We ran r2SCAN meta-GGA on Rb<sub>4</sub>TiO<sub>4</sub> [P-1] and found that its electron effective mass for density of states calculations is 0.56 m_0, its effective DOS N<sub>c</sub> (T = 300 K) is 1e+19 cm^-3, its CB1–CB2 separation is 0.93 eV, its hole effective mass is 7.6 m_0, its density of states effective mass of holes is 7.1 m_0 and its effective density of states for holes at T = 300 K is 4.8e+20 cm^-3.
When C<sub>14</sub>H<sub>26</sub>N<sub>4</sub>O<sub>8</sub>S [P1] is calculated with r2SCAN+rVV10, the electron effective mass for density of states calculations is 8.2 m_0, the effective DOS N<sub>c</sub> (T = 300 K) is 5.9e+20 cm^-3, the CB1–CB2 separation is 0.02 eV, the density of states effective mass of holes is 15 m_0, the effective density of states for holes at T = 300 K is 1.5e+21 cm^-3 and the VB1–VB2 splitting is 0.28 eV.
When K<sub>4</sub>La<sub>3</sub>InO<sub>8</sub> [R-3m] is calculated with r2SCAN meta-GGA, the electron effective mass for density of states calculations is 0.42 m_0, the effective DOS N<sub>c</sub> (T = 300 K) is 6.9e+18 cm^-3, the CB1–CB2 separation is 1.38 eV, the hole effective mass is 2.2 m_0, the density of states effective mass of holes is 4.4 m_0 and the effective density of states for holes at T = 300 K is 2.3e+20 cm^-3.
We ran r2SCAN meta-GGA on NiPt<sub>2</sub>S<sub>4</sub> [Fd-3m] and found that its electron effective mass for density of states calculations is 1.4 m_0, its effective DOS N<sub>c</sub> (T = 300 K) is 4.2e+19 cm^-3, its CB1–CB2 separation is 0.12 eV, its hole effective mass is 1.8 m_0, its density of states effective mass of holes is 3.4 m_0 and its effective density of states for holes at T = 300 K is 1.6e+20 cm^-3.
When LiBaGaO3 [Cmcm] is calculated with r2SCAN meta-GGA, the electron effective mass for density of states calculations is 0.64 m_0, the effective DOS N<sub>c</sub> (T = 300 K) is 1.3e+19 cm^-3, the CB1–CB2 separation is 0.69 eV, the hole effective mass is 1.2 m_0, the density of states effective mass of holes is 6.1 m_0 and the effective density of states for holes at T = 300 K is 3.8e+20 cm^-3.
We ran r2SCAN+rVV10 on Ba<sub>5</sub>Cd<sub>2</sub>Sb<sub>4</sub>O<sub>2</sub> [C2/m] and found that its electron effective mass for density of states calculations is 0.62 m_0, its effective DOS N<sub>c</sub> (T = 300 K) is 1.2e+19 cm^-3, its CB1–CB2 separation is 0.84 eV, its hole effective mass is 0.33 m_0, its density of states effective mass of holes is 0.58 m_0 and its effective density of states for holes at T = 300 K is 1.1e+19 cm^-3.
We ran r2SCAN meta-GGA on Ca<sub>3</sub>Ti<sub>2</sub>O<sub>7</sub> [Pbcn] and found that its electron effective mass for density of states calculations is 2.0 m_0, its effective DOS N<sub>c</sub> (T = 300 K) is 7.2e+19 cm^-3, its CB1–CB2 separation is 0.00 eV, its hole effective mass is 6.9 m_0, its density of states effective mass of holes is 11 m_0 and its effective density of states for holes at T = 300 K is 9.3e+20 cm^-3.
We ran r2SCAN+rVV10 on lead(II) oxide [I4/m] and found that its electron effective mass for density of states calculations is 0.81 m_0, its effective DOS N<sub>c</sub> (T = 300 K) is 1.8e+19 cm^-3, its CB1–CB2 separation is 1.27 eV, its hole effective mass is 0.69 m_0, its density of states effective mass of holes is 1.9 m_0 and its effective density of states for holes at T = 300 K is 6.7e+19 cm^-3.
We ran r2SCAN meta-GGA on LiVF6 [C2/m] and found that its electron effective mass for density of states calculations is 21 m_0, its effective DOS N<sub>c</sub> (T = 300 K) is 2.5e+21 cm^-3, its CB1–CB2 separation is 0.00 eV, its hole effective mass is 4.5 m_0, its density of states effective mass of holes is 9.4 m_0 and its effective density of states for holes at T = 300 K is 7.2e+20 cm^-3.
We ran r2SCAN+rVV10 on CuAl<sub>2</sub>Se<sub>3</sub>I [Cm] and found that its electron effective mass for density of states calculations is 0.24 m_0, its effective DOS N<sub>c</sub> (T = 300 K) is 3e+18 cm^-3, its CB1–CB2 separation is 0.24 eV, its hole effective mass is 1.2 m_0, its density of states effective mass of holes is 2.1 m_0 and its effective density of states for holes at T = 300 K is 7.9e+19 cm^-3.
When Y<sub>3</sub>GaSe<sub>6</sub> [Cmc2<sub>1</sub>] is calculated with r2SCAN+rVV10, the electron effective mass for density of states calculations is 1.5 m_0, the effective DOS N<sub>c</sub> (T = 300 K) is 4.5e+19 cm^-3, the CB1–CB2 separation is 0.02 eV, the hole effective mass is 0.62 m_0, the density of states effective mass of holes is 1.9 m_0 and the effective density of states for holes at T = 300 K is 6.7e+19 cm^-3.
When (NH3OH)2TiF6·2H2O [P21/c] is calculated with r2SCAN+U+rVV10, the electron effective mass for density of states calculations is 42 m_0, the effective DOS N<sub>c</sub> (T = 300 K) is 6.9e+21 cm^-3, the CB1–CB2 separation is 0.00 eV, the hole effective mass is 7.2 m_0, the density of states effective mass of holes is 8.3 m_0 and the effective density of states for holes at T = 300 K is 6e+20 cm^-3.